Computed values

LAK + Boltzmann transport predicts that CsCl-type RuAl(100) (Al-term.) + 1 Cl(ads) per cell (surface cell area 142 Å²) (remark: the same calculation in r2SCAN missed its lab check on pure metals; a wider cell would probably scatter more) has a complement of the specularity parameter, 1 - p (0 for specular scattering) of 0.022, a thickness-normalized surface resistivity contribution, Δρ·t per surface, thick film of 0.18 μΩ cm nm, a diffuse scattering cross section per defect of 1.1 Å² and an increase in ρt over the clean surface, normalized to 1 defect per nm² of 0.09 μΩ cm nm.

LAK + Boltzmann transport gives fcc Cu(111) with one substitutional Sn atom per cell in its top layer (89 Å² surface cell) (remark: the same calculation in r2SCAN missed its lab check) a complement of the specularity parameter, 1 - p (0 for specular scattering) of 0.459, a thickness-normalized surface resistivity contribution, Δρ·t per surface, thick film of 5.39 μΩ cm nm, a diffuse scattering cross section per defect of 22.7 Å² and an increase in ρt over the clean surface, normalized to 1 defect per nm² of 2.66 μΩ cm nm.